According to r²SCAN, a free-standing 1.5 nm diameter [110] nanowire of PtAl [P213] (84 atoms per repeat, as Al42Pt42) (remark: magnetic here, unlike the bulk, perhaps spuriously) has an average bond length change upon relaxation from the ideal cut of -0.9 % and a maximum internuclear distance across the wire of 13.9 angstrom.
At the r²SCAN level, a free-standing wire, 1.27 nm across and running along [110], of Mo [Im$\bar{3}$m, #229] (36 atoms per period) shows an average bond length change upon relaxation from the ideal cut of -1.9 % and a maximum internuclear distance across the wire of 11.5 angstrom.
At the r²SCAN level, a free-standing wire, 1.04 nm across and running along [110], of W [Im$\bar{3}$m, #229] (24 atoms per period) (remark: magnetic here, unlike the bulk, perhaps spuriously) shows an average bond length change upon relaxation from the ideal cut of -2.5 % and a maximum internuclear distance across the wire of 9.4 angstrom.
According to r²SCAN, a free-standing wire, 0.45 nm across and running along [001], of TiAl [P4/mmm, #123] (indices of the four-atom cell, 4 atoms per repeat, as Al2Ti2) (remark: magnetic here, unlike the bulk, perhaps spuriously) has an average bond length change upon relaxation from the ideal cut of -6.2 % and a maximum internuclear distance across the wire of 2.6 angstrom.
According to r²SCAN, a free-standing wire, 0.42 nm across and running along [111], of Mo$_3$Al [Pm$\bar{3}$n, #223] (8 atoms per unit cell, composition Al$_2$Mo$_6$) (remark: partly reconstructed from the ideal cut; magnetic here, unlike the bulk, perhaps spuriously) has an average bond length change upon relaxation from the ideal cut of -3.9 % and a maximum internuclear distance across the wire of 3.4 angstrom.
According to r²SCAN, a free-standing wire, 1.21 nm across and running along [2$\bar{1}$$\bar{1}$0], of WC [P$\bar{6}$m2, #187] (32 atoms per unit cell, composition W$_{16}$C$_{16}$) (remark: magnetic here, unlike the bulk, perhaps spuriously) has an average bond length change upon relaxation from the ideal cut of -2.1 % and a maximum internuclear distance across the wire of 11.1 angstrom.
According to r²SCAN, a free-standing wire, 0.8 nm across and running along [110], of TaAs [I4$_1$md, #109] (14 atoms per unit cell, composition Ta$_7$As$_7$) (remark: partly reconstructed from the ideal cut) has an average bond length change upon relaxation from the ideal cut of 12.7 % and a maximum internuclear distance across the wire of 7.6 angstrom.
According to r²SCAN, a free-standing wire, 0.97 nm across and running along [110], of Ir [Fm$\bar{3}$m, #225] (14 atoms per period) (remark: magnetic here, unlike the bulk, perhaps spuriously) has an average bond length change upon relaxation from the ideal cut of -1.8 % and a maximum internuclear distance across the wire of 7.9 angstrom.
At the r²SCAN level, a free-standing wire, 1.17 nm across and running along [100], of IrAl [Pm$\bar{3}$m, #221] (24 atoms per unit cell, composition Al$_{12}$Ir$_{12}$) shows an average bond length change upon relaxation from the ideal cut of -0.8 % and a maximum internuclear distance across the wire of 11.4 angstrom.
According to r²SCAN, a free-standing 0.57 nm diameter [010] nanowire of PtSi [Pnma] (6 atoms per repeat, as Pt3Si3) (remark: magnetic here, unlike the bulk, perhaps spuriously) has an average bond length change upon relaxation from the ideal cut of -2.1 % and a maximum internuclear distance across the wire of 4.0 angstrom.
According to r²SCAN, a free-standing wire, 0.65 nm across and running along [2$\bar{1}$$\bar{1}$0], of VSi$_2$ [P6$_2$22, #180] (12 atoms per unit cell, composition V$_4$Si$_8$) (remark: partly reconstructed from the ideal cut; magnetic here, unlike the bulk, perhaps spuriously) has an average bond length change upon relaxation from the ideal cut of 3.3 % and a maximum internuclear distance across the wire of 5.6 angstrom.
At the r²SCAN level, a free-standing 0.79 nm diameter [100] nanowire of NiAl [Pm-3m] (12 atoms per repeat, as Al6Ni6) (remark: magnetic here, unlike the bulk, perhaps spuriously) shows an average bond length change upon relaxation from the ideal cut of -1.6 % and a maximum internuclear distance across the wire of 6.9 angstrom.
According to r²SCAN, a free-standing wire, 0.65 nm across and running along [0001], of NbSi$_2$ [P6$_2$22, #180] (15 atoms per unit cell, composition Nb$_5$Si$_{10}$) (remark: partly reconstructed from the ideal cut) has an average bond length change upon relaxation from the ideal cut of 4.2 % and a maximum internuclear distance across the wire of 5.9 angstrom.
According to r²SCAN, a free-standing wire, 0.46 nm across and running along [100], of Al$_3$Sc [Pm$\bar{3}$m, #221] (4 atoms per unit cell, composition Al$_3$Sc) (remark: magnetic here, unlike the bulk, perhaps spuriously) has an average bond length change upon relaxation from the ideal cut of -4.5 % and a maximum internuclear distance across the wire of 2.7 angstrom.
According to r²SCAN, a free-standing wire, 1.26 nm across and running along [110], of MoSi$_2$ [I4/mmm, #139] (42 atoms per unit cell, composition Mo$_{14}$Si$_{28}$) (remark: magnetic here, unlike the bulk, perhaps spuriously) has an average bond length change upon relaxation from the ideal cut of -1.0 % and a maximum internuclear distance across the wire of 12.2 angstrom.
According to r²SCAN, a free-standing 0.47 nm diameter [10-10] nanowire of Ru [P63/mmc] (6 atoms per repeat) (remark: magnetic here, unlike the bulk, perhaps spuriously) has an average bond length change upon relaxation from the ideal cut of -5.2 % and a maximum internuclear distance across the wire of 3.1 angstrom.